Crystal	System	Method	Remark	Position of the vertical +1 → 0 level above the top of the valence band of Si$_{0.75}$Ge$_{0.25}$ [eV]	Relaxation energy after the vertical transition from charge +1 to 0 [eV]	Position of the vertical 0 → +1 level above the top of the valence band of Si$_{0.75}$Ge$_{0.25}$ [eV]	Relaxation energy after the vertical transition from charge 0 to +1 [eV]	Configuration-coordinate difference ΔQ between the +1 and 0 charge states [amu^½ Å]
Se on Si's site near the interface of pseudomorphic Si0.75Ge0.25 on Si(001)	2.0 Å into the Si from interface 1, at a site bonded to 4 Si	HSE06	one site in one model; this method missed its lab check	0.66	0.02	0.62	0.02	0.5